Simulation summary

Ag2GaSc (Fm-3m, No. 225) by DFT-PBEsol -> formation energy from the elements -0.3 eV per atom
KInSe2 (I4/mcm) by DFT (LDA) -> formation energy from the elements -0.9 eV per atom